DFT results

Ca<sub>2</sub>ScTaO<sub>6</sub> [P2<sub>1</sub>/c], at 600 kelvin | DFT-r2SCAN | phonon frequency at 50% of cumulative κ<sub>lat</sub> (grain size 100 nm): 82 1/cm | phonon frequency at 90% of cumulative κ<sub>lat</sub> (grain size 100 nm): 293 1/cm
Pb6S5 [C2/m], electrons | r2SCAN + spin-orbit coupling (remark: The undoped crystal's own electrons and holes change the coefficient by 10 μV/K or more up to 10²¹ per cm³ at 300 K, up to 10²¹ at 600 K and up to 10²¹ at 900 K, and the second set's often at heavier doping and lower temperature too. Those values hang on the overlap, and on giving electrons and holes the same relaxation time. r2SCAN can close a real gap. HSE06 gives these bands no gap) | thermoelectric power (TEP) at 300 K with doping of 1e+18 per cubic centimetre: -16 μV/K | thermoelectric power (TEP) at 300 K with doping of 1e+19 per cubic centimetre: -17 μV/K | thermoelectric power (TEP) at 300 K with doping of 1e+20 per cubic centimetre: -32 μV/K | thermoelectric power (TEP) at 300 K with doping of 1e+21 per cubic centimetre: -41 μV/K
LaBiO4 [P21/c], at 300 K | DFT-r2SCAN | lattice thermal conductivity along the a axis within a single 100 nm grain: 2.0 W/m-K | b-axis lattice thermal conductivity of a single 100 nm grain: 2.9 W/m-K | κ<sub>L</sub> along c in a single 100 nm grain: 3.1 W/m-K
Ga<sub>2</sub>AlTe<sub>3</sub> [C2/m] | r2SCAN+rVV10 and r2SCAN | position of the strongest infrared absorption band: 262 1/cm | highest infrared intensity among the vibrational modes: 210 km/mol | sum of infrared (IR) band intensities: 870 km/mol | ω<sub>LO</sub>,max: 373 1/cm
BiSbSe<sub>3</sub> [Pnma], at 300 kelvin | r2SCAN+rVV10 | phonon frequency at 50% of cumulative κ<sub>lat</sub> (grain size 100 nm): 27 1/cm | phonon frequency at 90% of cumulative κ<sub>lat</sub> (grain size 100 nm): 99 1/cm
Ag<sub>2</sub>CdSiSe<sub>2</sub>S<sub>2</sub> [Fmm2], free carriers (electrons) | HSE06 + spin-orbit coupling | peak τ-scaled power factor σS²/τ at 300 K: 1.7 ×10¹⁰ W/(m K² s) | peak τ-scaled power factor σS²/τ at 600 K: 4.7 ×10¹⁰ W/(m K² s) | peak τ-scaled power factor σS²/τ at 900 K: 8.4 ×10¹⁰ W/(m K² s)
TiRu<sub>3</sub>O<sub>8</sub> [Immm], at 600 kelvin | DFT-r2SCAN | median phonon MFP for thermal transport: 25 nm | median heat-carrier speed: 3.9 km s⁻¹ | median phonon scattering time for heat-carrying modes: 5.1 ps
CsOsH<sub>2</sub>Br<sub>8</sub> [P-1] | r2SCAN+rVV10 | average phonon frequency of the Cs atoms: 49 1/cm | average phonon frequency of the Os atoms: 132 1/cm | average phonon frequency of the H atoms: 976 1/cm | average phonon frequency of the Br atoms: 105 1/cm
KNO<sub>2</sub> [Cm] | DFT-r2SCAN | vibrational Helmholtz free energy at 50 K: 69 meV per atom | vibrational Helmholtz free energy at 100 K: 65 meV per atom | vibrational Helmholtz free energy at 200 K: 45 meV per atom | vibrational Helmholtz free energy at 298 K: 17 meV per atom | vibrational Helmholtz free energy at 600 K: -106 meV per atom | vibrational Helmholtz free energy at 1000 K: -322 meV per atom
Li2PdF6 [P42/mnm], holes | HSE06 + spin-orbit coupling (remark: The holes are so heavy that they may hop rather than move in bands, which the calculation assumes) | peak τ-scaled power factor σS²/τ at 300 K: 11 ×10¹⁰ W/(m K² s) | peak τ-scaled power factor σS²/τ at 600 K: 11 ×10¹⁰ W/(m K² s) | peak τ-scaled power factor σS²/τ at 900 K: 9.1 ×10¹⁰ W/(m K² s)
CdSiAsP [Cc] | DFT-r2SCAN | powder SHG coefficient: 81.5 pm/V | largest nonlinear optical coefficient d with fundamental and second harmonic polarised in the same direction: 115 pm/V | Miller's delta: 0.097 pm/V
LaO(O2) [Cmcm] | r2SCAN and PBEsol | high-frequency dielectric constant ε<sub>∞</sub>: 8.53 | ε<sub>0</sub> − ε<sub>∞</sub>: 13.8 | refractive index: 2.92 | Δn: 1.151 | below-gap reflectance: 0.240 | electronic part of the polarisability (α<sub>el</sub>): 9.20 Å³ per formula unit
Ba4GaTaO8 [Cmmm] | DFT-r2SCAN | mean on-site interatomic force constant (IFC) for Ba: 115 N/m | mean on-site interatomic force constant (IFC) for Ga: 210 N/m | mean on-site interatomic force constant (IFC) for Ta: 487 N/m | mean on-site interatomic force constant (IFC) for O: 152 N/m
CsNdTe<sub>2</sub> [R-3m] | r2SCAN+rVV10 | 1D u<sub>rms</sub>(Cs) at 298 K: 0.148 angstrom | 1D u<sub>rms</sub>(Nd) at 298 K: 0.110 angstrom | 1D u<sub>rms</sub>(Te) at 298 K: 0.112 angstrom
Rb<sub>2</sub>MgH<sub>4</sub> [Pnma], free carriers (electrons) | HSE06 + spin-orbit coupling | thermoelectric power (TEP) at 600 K with doping of 1e+18 per cubic centimetre: -642 μV/K | thermoelectric power (TEP) at 600 K with doping of 1e+19 per cubic centimetre: -444 μV/K | thermoelectric power (TEP) at 600 K with doping of 1e+20 per cubic centimetre: -248 μV/K | thermoelectric power (TEP) at 600 K with doping of 1e+21 per cubic centimetre: -71 μV/K
FeV(PO<sub>4</sub>)<sub>2</sub>F<sub>2</sub> [P-1] | DFT-HSE06 | high-frequency dielectric constant ε<sub>∞</sub>: 4.10 | refractive index: 2.03 | Δn: 0.379 | below-gap reflectance: 0.115 | electronic part of the polarisability (α<sub>el</sub>): 19.7 Å³ per formula unit
Ge, p-type transport | HSE06 + spin-orbit coupling | largest ratio of power factor to scattering time at 300 K with a thermopower of at least 100 μV/K in magnitude: 6.9 ×10¹⁰ W/(m K² s) | largest ratio of power factor to scattering time at 600 K with a thermopower of at least 100 μV/K in magnitude: 24 ×10¹⁰ W/(m K² s) | largest ratio of power factor to scattering time at 900 K with a thermopower of at least 100 μV/K in magnitude: 53 ×10¹⁰ W/(m K² s)
SrCuCrS<sub>3</sub> [Cmcm], at 600 kelvin | DFT-r2SCAN | phonon frequency below which 50% of the heat is carried: 64 1/cm | phonon frequency below which 90% of the heat is carried: 171 1/cm
C<sub>4</sub>H<sub>6</sub>O<sub>7</sub>Sr [P2<sub>1</sub>] | r2SCAN+rVV10 | vibrational Helmholtz free energy at 50 K: 180 meV per atom | vibrational Helmholtz free energy at 100 K: 179 meV per atom | vibrational Helmholtz free energy at 200 K: 172 meV per atom | vibrational Helmholtz free energy at 298 K: 161 meV per atom | vibrational Helmholtz free energy at 600 K: 103 meV per atom | vibrational Helmholtz free energy at 1000 K: -15 meV per atom
CaMgGe [Pnma], free carriers (electrons) | HSE06 + spin-orbit coupling | thermoelectric power (TEP) at 300 K with doping of 1e+18 per cubic centimetre: -496 μV/K | thermoelectric power (TEP) at 300 K with doping of 1e+19 per cubic centimetre: -311 μV/K | thermoelectric power (TEP) at 300 K with doping of 1e+20 per cubic centimetre: -138 μV/K | thermoelectric power (TEP) at 300 K with doping of 1e+21 per cubic centimetre: -50 μV/K
Ga<sub>4</sub>GeSb<sub>2</sub>Te [I-42m], at 300 kelvin | r2SCAN+rVV10 | phonon frequency at 50% of cumulative κ<sub>lat</sub> (grain size 100 nm): 61 1/cm | phonon frequency at 90% of cumulative κ<sub>lat</sub> (grain size 100 nm): 102 1/cm
Ba(N3)2 [P21/m] | DFT-r2SCAN | computed energy gap: 4.26 eV
ordered Cd<sub>0.5</sub>Zn<sub>0.5</sub>SiP<sub>2</sub> [I-4] | DFT-r2SCAN (remark: signs depend on the cell's orientation) | e<sub>14</sub>: 0.08 C/m² | e<sub>15</sub>: 0.01 C/m² | e<sub>31</sub>: 0.00 C/m² | e<sub>36</sub>: -0.07 C/m²
ScIr<sub>3</sub>Si<sub>7</sub> [R-3c], p-type transport | HSE06 + spin-orbit coupling | peak τ-scaled power factor σS²/τ at 300 K: 1.4 ×10¹⁰ W/(m K² s) | peak τ-scaled power factor σS²/τ at 600 K: 5.5 ×10¹⁰ W/(m K² s) | peak τ-scaled power factor σS²/τ at 900 K: 12 ×10¹⁰ W/(m K² s)